First-principles data

Ni6InAl (P4/mmm) | r2SCAN meta-GGA | site moments (Al): -0.03 μB
BaCoCO3F2 (P6_3, hexagonal) | r2SCAN+U | elastic constant (C11): 132 GPa | elastic constant (C12): 73.0 GPa | elastic constant (C13): 37.3 GPa | elastic constant (C33): 81.8 GPa | elastic constant (C44): 32.4 GPa
C2H10Li2N2O8S2 (C2/c, monoclinic) | r2SCAN+rVV10 | elastic constant (C11): 45.1 GPa | elastic constant (C12): 23.0 GPa | elastic constant (C13): 27.6 GPa | elastic constant (C22): 63.9 GPa | elastic constant (C23): 24.6 GPa | elastic constant (C33): 72.3 GPa
FeMnSi2 (P2_1, monoclinic) | r2SCAN meta-GGA | nearest neighbours (Fe–Si): 2.26 Å | nearest neighbours (Mn–Si): 2.30 Å
In13Mg3 (P4/mmm, tetragonal) | r2SCAN meta-GGA | computed band gap: 0.00 eV
ZnCdSe2 (Pmn2_1, orthorhombic) | r2SCAN+rVV10 | mean electron mass: 0.12 m_e
InNb3C (Cmcm, orthorhombic) | r2SCAN meta-GGA | elastic constant (C11): 235 GPa | elastic constant (C12): 103 GPa | elastic constant (C13): 178 GPa | elastic constant (C22): 197 GPa | elastic constant (C23): 140 GPa | elastic constant (C33): 242 GPa
Pt3RhBa2Ge4 (P-4m2, tetragonal) | r2SCAN meta-GGA | states at the Fermi level: 0.57 per eV per atom
Zr3PN (Cmcm, orthorhombic) | r2SCAN meta-GGA (remark: metallic, and in good metals electrons carry most of the heat) | bulk over shear modulus: 1.69 | longitudinal sound speed: 6.98 km/s | transverse sound speed: 4.02 km/s | mean sound speed: 4.46 km/s | Debye temperature: 526 K | minimum lattice thermal conductivity: 1.3 W/(m K)
PdIrY2 (P4/mmm, tetragonal) | r2SCAN meta-GGA | reflectance (450 nm): 37 % | reflectance (550 nm): 42 % | reflectance (633 nm): 56 % | reflectance (650 nm): 59 %
CoCd2AgF8 (Cmmm, orthorhombic) | r2SCAN+U | electrons per atom (filled shells, F 2p): 5.7 | band centre from the Fermi level (filled shells, F 2p): -3.92 eV
Co2Ni (Immm) | r2SCAN meta-GGA | nearest neighbours (Co–Co): 2.42 Å | nearest neighbours (Ni–Ni): 2.42 Å
CaSr2F7 (C2/m, monoclinic) | r2SCAN shifted to the HSE06 gap | computed onset above band gap: 0.04 eV | onset of direct absorption at 10 per μm: 1.61 eV | direct absorption at 589 nm: 4.0 per μm | efficiency of an ideal solar cell 0.5 μm thick by direct absorption: 29.6 %
La6Ge2Se3S (C2/m, monoclinic) | r2SCAN+rVV10 | volume: 28.7 Å³/atom
SnAuNd (P6_3/mmc, hexagonal) | r2SCAN meta-GGA | electrons per atom (filled shells, Nd 5d): 2.1 | band centre from the Fermi level (filled shells, Nd 5d): -2.58 eV | electrons per atom (filled shells, Au 5d): 9.6 | band centre from the Fermi level (filled shells, Au 5d): -5.17 eV | electrons per atom (filled shells, Sn 5s): 1.4 | band centre from the Fermi level (filled shells, Sn 5s): -7.95 eV
CoGdSi (P4/nmm, tetragonal) | r2SCAN meta-GGA | computed band gap: 0.00 eV